Computed values

When MoFeCl₆ (P3̄1c, #163) (element: Mo) is calculated with r²SCAN+U+V (U and V by linear response), the largest atomic magnetic moment from r²SCAN+U+V is 4.11 μ_B.
We ran r²SCAN+U+V (U and V by linear response) on CrThS3 (Pnma) (element: Cr) and found that its largest atomic magnetic moment from r²SCAN+U+V is 3.49 μ_B.
When Na2HgMoF4 (I4/m) (element: Mo) is calculated with r²SCAN+U+V (U and V by linear response), the largest atomic magnetic moment from r²SCAN+U+V is 2.06 μ_B.
We ran r²SCAN+U+V (U and V by linear response) on MnSr₂IF₅ (C2/m, #12) (element: Mn) and found that its largest atomic magnetic moment from r²SCAN+U+V is 4.17 μ_B.
When GaNi₂OF₅ (I4₁md, #109) (element: Ni) is calculated with r²SCAN+U+V (U and V by linear response), the largest atomic magnetic moment from r²SCAN+U+V is 1.78 μ_B.
When Mn₂I₃Cl (C2, #5) (element: Mn) is calculated with r²SCAN+U+V (U and V by linear response), the largest atomic magnetic moment from r²SCAN+U+V is 4.41 μ_B.
We ran r²SCAN+U+V (U and V by linear response) on CoF₃ (C2/c, #15) (element: Co) and found that its largest atomic magnetic moment from r²SCAN+U+V is 3.15 μ_B.
When MnCsCl₄ (R3̄, #148) (element: Mn) is calculated with r²SCAN+U+V (U and V by linear response), the largest atomic magnetic moment from r²SCAN+U+V is 4.03 μ_B.
When Mn₂CoF₆ (P3̄1m, #162) (element: Mn) is calculated with r²SCAN+U+V (U and V by linear response), the largest atomic magnetic moment from r²SCAN+U+V is 4.29 μ_B.
When CoLiKS₂ (P2₁/c, #14) (element: Co) is calculated with r²SCAN+U+V (U and V by linear response), the largest atomic magnetic moment from r²SCAN+U+V is 2.56 μ_B.
When Mn₂CsF₆ (Imma, #74) (element: Mn) is calculated with r²SCAN+U+V (U and V by linear response), the largest atomic magnetic moment from r²SCAN+U+V is 4.19 μ_B.
We ran r²SCAN+U+V (U and V by linear response) on Al₂FeO₄ (I4₁/amd, #141) (element: Fe) and found that its largest atomic magnetic moment from r²SCAN+U+V is 3.37 μ_B.
We ran r²SCAN+U+V (U and V by linear response) on CoSrKF₆ (C2/m, #12) (element: Co) and found that its largest atomic magnetic moment from r²SCAN+U+V is 0.00 μ_B.
We ran r²SCAN+U+V (U and V by linear response) on CuFeO₃H₂F (Cc, #9) (element: Fe) and found that its largest atomic magnetic moment from r²SCAN+U+V is 3.93 μ_B.
When FeGe₂S₅ (C222₁, #20) (element: Fe) is calculated with r²SCAN+U+V (U and V by linear response), the largest atomic magnetic moment from r²SCAN+U+V is 3.49 μ_B.
We ran r²SCAN+U+V (U and V by linear response) on TiNaCl₃ (Fddd, #70) (element: Ti) and found that its largest atomic magnetic moment from r²SCAN+U+V is 1.62 μ_B.
We ran r²SCAN+U+V (U and V by linear response) on CoTlCl₃ (Pm3̄m, #221) (element: Co) and found that its largest atomic magnetic moment from r²SCAN+U+V is 2.73 μ_B.
When NbZrI₅ (P1̄, #2) (element: Nb) is calculated with r²SCAN+U+V (U and V by linear response), the largest atomic magnetic moment from r²SCAN+U+V is 0.00 μ_B.
When PdCoLiF₆ (Cmmm, #65) (element: Co) is calculated with r²SCAN+U+V (U and V by linear response), the largest atomic magnetic moment from r²SCAN+U+V is 3.16 μ_B.
We ran r²SCAN+U+V (U and V by linear response) on Os₂KO₅F (I4₁md, #109) (element: Os) and found that its largest atomic magnetic moment from r²SCAN+U+V is 1.22 μ_B.
We ran r²SCAN+U+V (U and V by linear response) on rutile-type PdF2 (P42/mnm) (element: Pd) and found that its largest atomic magnetic moment from r²SCAN+U+V is 1.46 μ_B.
We ran r²SCAN+U+V (U and V by linear response) on VCsCl₃ (P6₃/mmc, #194) (element: V) and found that its largest atomic magnetic moment from r²SCAN+U+V is 2.53 μ_B.
When WCoCl₅ (C2/m, #12) (element: W) is calculated with r²SCAN+U+V (U and V by linear response), the largest atomic magnetic moment from r²SCAN+U+V is 2.71 μ_B.
When Rb2MoF6 (P-3m1) (element: Mo) is calculated with r²SCAN+U+V (U and V by linear response), the largest atomic magnetic moment from r²SCAN+U+V is 1.09 μ_B.
When TcRb₂F₆ (P3̄m1, #164) (element: Tc) is calculated with r²SCAN+U+V (U and V by linear response), the largest atomic magnetic moment from r²SCAN+U+V is 1.72 μ_B.
When NiKCl₃ (Pm3̄m, #221) (element: Ni) is calculated with r²SCAN+U+V (U and V by linear response), the largest atomic magnetic moment from r²SCAN+U+V is 1.73 μ_B.
We ran r²SCAN+U+V (U and V by linear response) on MnS (P6₃/mmc, #194) (element: Mn) and found that its largest atomic magnetic moment from r²SCAN+U+V is 4.47 μ_B.
We ran r²SCAN+U+V (U and V by linear response) on PdCoRb₂F₆ (Fm3̄m, #225) (element: Pd) and found that its largest atomic magnetic moment from r²SCAN+U+V is 2.64 μ_B.
When MnCl₂ (Pnnm, #58) (element: Mn) is calculated with r²SCAN+U+V (U and V by linear response), the largest atomic magnetic moment from r²SCAN+U+V is 4.54 μ_B.
When Pd₂MnF₆ (R3, #146) (element: Pd) is calculated with r²SCAN+U+V (U and V by linear response), the largest atomic magnetic moment from r²SCAN+U+V is 4.24 μ_B.
When MoCl3 (P-31c) (element: Mo) is calculated with r²SCAN+U+V (U and V by linear response), the largest atomic magnetic moment from r²SCAN+U+V is 2.16 μ_B.
When corundum-type Co₂O₃ (element: Co) is calculated with r²SCAN+U+V (U and V by linear response), the largest atomic magnetic moment from r²SCAN+U+V is 0.00 μ_B.